When the band of the O-H stretch of hydrogen-bonded OH bonded to Hf and Si (one mode per cell) at the reacting site before the step O-H* + O-HfBr3* → (O)2HfBr2* + HBr (earlier: HfBr4 binds at O-H and loses Br as HBr) on OH-terminated amorphous SiO$_{2}$ (4.1 OH nm⁻²) (1.5 nm² per periodic cell) is calculated with rev-vdW-DF2 (remark: one small patch, and a learned potential made the glass), the mean bond length ⟨r⟩ of the stretching bonds is 0.993 Å.